First-principles data

PbAt2, sheet, two layers, turned 180°, At over At / r²SCAN+rVV10 / CBM depth below vacuum 3.77 eV
GeP (germanium monophosphide), atomically thin sheet, two monolayers stacked with a 180° twist, phosphorus above germanium / HISS / CBM depth below vacuum 4.34 eV
LuOBr (lutetium oxide bromide), atomically thin sheet, two monolayers stacked with a 180° twist, bromine above oxygen / vdW-DF-C09 / CBM depth below vacuum 3.45 eV
VSe₂H, atomically thin sheet, bilayer, 180° twist, Se on top of Se / DFT-LDA / CBM depth below vacuum 4.58 eV
Ga₂TeSe, atomically thin sheet, two stacked monolayers, same orientation, selenium over hollow sites / r²SCAN+D3(BJ) (remark: doubtful) / CBM depth below vacuum 3.66 eV
Te₂As₂S, atomically thin sheet, bilayer, 0° twist, Te atop Te / r²SCAN+rVV10 / CBM depth below vacuum 3.93 eV
GaAlSeS, sheet, two layers, turned 180°, Se over Se / HISS (remark: doubtful) / CBM depth below vacuum 3.21 eV
SnHgSe₂, atomically thin sheet, bilayer, 0° twist, Se atop Se / DFT-LDA (remark: doubtful) / CBM depth below vacuum 4.43 eV